Computed values

At the rev-vdW-DF2 level, RhCl(PF3)2* + B* → Rh(PF3)2* + BCl* on Rh(211) predosed to 11.2 B per nm² (simulation cell of 1.78 nm² in the surface plane) shows a Rh–Cl distance in the transition state, breaking bond of 2.78 angstrom, a Cl-B separation at the saddle point for the nascent bond of 2.54 angstrom, a ν‡ (magnitude of the imaginary frequency, fixed slab) of 119 cm^-1, a net Bader charge on the adsorbate in the activated complex of -0.20 e and a zero-point energy correction to the forward activation energy of -0.04 eV.
According to rev-vdW-DF2, the reaction RhCl3* → RhCl2* + Cl* on Si-terminated MnP-type RhSi(011) (axes b < a < c) precovered with 20.2 Rh per nm² (simulation cell of 1.58 nm² in the surface plane) (remark: the saddle is mainly another motion than the bond's breaking) has a Rh–Cl distance in the transition state, breaking bond of 2.54 angstrom, a ν‡ (magnitude of the imaginary frequency, fixed slab) of 21 cm^-1, a net Bader charge on the adsorbate in the activated complex of -0.88 e and a zero-point energy correction to the forward activation energy of -0.01 eV.